DFT results

2H-BaNiO3 in P63/mmc (element: Ni) was studied in PBEsol+U+V (U and V by linear response), where its largest magnetic moment on any atom calculated with PBEsol+U+V equals 0.00 μB. Within PBEsol+U+V (U and V by linear response), CaVSi2O6 in C2/c (element: V) is found to have a largest magnetic moment on any atom calculated with PBEsol+U+V of 2.25 μB.